First-principles data

the gas-phase reaction GaEt3 + NH3 → GaEt2(NH2) + C2H6 was studied in r2SCAN-D4//PBE0-D3(BJ) (remark: not checked against measurements), where its reaction enthalpy at 298 K equals -73.7 kJ/mol.
Within CCSD(T)//PBE0-D3(BJ), the gas-phase reaction SiH2Br2 + H2O → SiH2Br(OH) + HBr is found to have a reaction enthalpy at 298 K of -12.7 kJ/mol.
Within PW6B95-D3(BJ)//ωB97X-D3(BJ), the homogeneous gas reaction InCl$_{3}$ + CH$_{3}$ → InCl$_{2}$ + CH$_{3}$Cl (abstraction route) is found to have an enthalpy of reaction at 298 K of -4.4 kJ/mol.
Within CCSD(T)//PBE0-D3(BJ), the gas-phase reaction Sc(NHMe)3 → ScH(NHMe)2 + HN=CH2 (remark: not checked against measurements) is found to have a reaction enthalpy at 298 K of 210.2 kJ/mol.
Within r2SCAN-D4//PBE0-D3(BJ), the gas-phase reaction Al(OEt)3 + NH3 → Al(NH2)(OEt)2 + EtOH (remark: not checked against measurements) is found to have a reaction enthalpy at 298 K of 45.6 kJ/mol.
Within PBE0-D3(BJ), the gas-phase reaction AlH(CH3)Cl → Al(CH2)Cl + H2 (remark: not checked against measurements) is found to have a reaction enthalpy at 298 K of 305.2 kJ/mol and a reaction entropy change, ΔS$_{r}$, at 298 K and 1 bar of 107 J/(mol K).
Within r2SCAN-D4//PBE0-D3(BJ), the gas-phase reaction Nb(NEt2)5 + H2O → Nb(NEt2)4(OH) + HNEt2 (remark: not checked against measurements) is found to have a reaction enthalpy at 298 K of -68.9 kJ/mol.
Within r2SCAN-D4//ωB97X-D3(BJ), the gas-phase reaction Hf(CH3O)(MeCp)2(CH3) + Si(NH2)4 → Hf(NHSi(NH2)3)(MeCp)2(CH3) + CH3OH (second reactant: a molecular model of an amino group; surface modeled: silicon nitride) (remark: not checked against measurements) is found to have an enthalpy of reaction at 298 K of 61.7 kJ/mol.
Within ωB97M(2)//PBE0-D3(BJ), the gas-phase reaction SiH2(CH3)2 → SiHCH3 + CH4 (remark: not checked against measurements) is found to have a reaction enthalpy at 298 K of 222.7 kJ/mol.
Within ωB97M-V//PBE0-D3(BJ), the gas-phase reaction ZnCl(NHEt) → ZnHCl + HN=CHMe (remark: not checked against measurements) is found to have a reaction enthalpy at 298 K of 85.8 kJ/mol, a Gibbs free energy change of the reaction at 298 K and 1 bar of 44 kJ/mol, a Gibbs free energy change of the reaction at 500 K and 1 bar of 14 kJ/mol and a Gibbs free energy change of the reaction at 700 K and 1 bar of -16 kJ/mol.
the gas-phase reaction RhCl(PF3)2 + SiH4 → RhH(PF3)2 + SiH3Cl was studied in ωB97M(2)//PBE0-D3(BJ) (remark: not checked against measurements), where its reaction enthalpy at 298 K equals 19.5 kJ/mol.
the gas-phase reaction TiI4 + H2O → TiI3(OH) + HI was studied in r2SCAN-D4//PBE0-D3(BJ) (remark: not checked against measurements), where its reaction enthalpy at 298 K equals 3.9 kJ/mol.
the gas-phase reaction SiBr(CH3)3 → SiBr(CH3)2 + CH3 was studied in CCSD(T)//PBE0-D3(BJ) (remark: not checked against measurements), where its reaction enthalpy at 298 K equals 384.3 kJ/mol.
the gas-phase reaction RhH(CO)4 → Rh(CO)4 + H was studied in ωB97M-V//PBE0-D3(BJ) (remark: not checked against measurements), where its reaction enthalpy at 298 K equals 287.9 kJ/mol.
Within PBE0-D3(BJ), the gas-phase reaction NbH3Cp2 → NbHCp2 + H2 (remark: not checked against measurements) is found to have a reaction enthalpy at 298 K of 90.3 kJ/mol and a reaction entropy change, ΔS$_{r}$, at 298 K and 1 bar of 143 J/(mol K).
Within PBE0-D3(BJ), the gas-phase reaction ZnMe(NHEt) → ZnHMe + HN=CHMe (remark: not checked against measurements) is found to have a reaction enthalpy at 298 K of 110.4 kJ/mol and a ΔS(298 K, 1 bar) for the reaction of 135 J/(mol K).